{"formula": "SrCuZnAl", "sg": "No. 160", "xc": "DFT-r2SCAN", "electric field gradient (EFG) Vzz at strontium nuclei [×10²¹ V/m²]": -5.86, "ηQ(Sr)": 0.00, "absolute value of the nuclear quadrupole coupling constant of strontium [MHz]": 43.2, "highest zero-field quadrupole resonance frequency of the Sr nuclei [MHz]": 7.20, "electric field gradient (EFG) Vzz at copper nuclei [×10²¹ V/m²]": 4.10, "ηQ(Cu)": 0.00}